DFT results

According to r²SCAN+U+rVV10, triclinic C12H24Ca2CoN6O24 (P-1, triclinic) has a bulk over shear modulus of 2.08, a longitudinal sound speed of 4.73 km/s, a transverse sound speed of 2.56 km/s, a mean sound speed of 2.86 km/s, a Debye temperature of 403 K and a minimum lattice thermal conductivity of 1.2 W/(m K).